With r2SCAN+SOC, we obtain for As substituting for Si (site 2 of 2) in Ca2AgSi3 [Fmmm] (1 in 12) an electronic density of states near the Fermi level (within about 0.4 eV) of 0.232 states/eV per atom.